Computed values

[HSE06 hybrid DFT] monoclinic HfO2 in P21/c, W_Hf–Va_O complex, charge +1, spin 1/2, on the O site with 4 Hf at a mean 2.20 Å, about C1 symmetry, nucleus: Hf with 7 O at 2.03 to 2.25 Å, 3.34 Å from the atom with the most spin (remark: hardly checked against measurements for such a metal; the isotropic part lacks core polarization): ¹⁷⁷Hf HFC principal value Aii (lowest in magnitude) = 10.8 MHz, hafnium-177 hyperfine interaction tensor eigenvalue with the middle absolute value = 11.3 MHz, ¹⁷⁷Hf principal hyperfine coupling constant (largest in magnitude) = 12.5 MHz
[r2SCAN ΔSCF on r2SCAN+rVV10 geometries] α-quartz SiO2(0001) with a geminal silanol density of 9.7 nm⁻², surface O atom (bonded to H and Si, and to Ti of the adsorbate; donating an H bond to O; 0.1 Å above the adsorbate-free surface's top heavy atom; one of 2 alike) beside intact adsorbed TiF4, adsorption density 0.70 nm⁻² (remark: its lab check passed, but had no case like this): O 1s binding energy (referenced to the vacuum level of the adsorbate-free surface, calibrated to one measured line) = 538.80 eV, ΔBE(O 1s) vs. the substrate peak = 0.79 eV, initial-state O 1s chemical shift referenced to the substrate signal = 0.48 eV, final-state contribution to the O 1s core-level shift relative to the substrate peak = 0.31 eV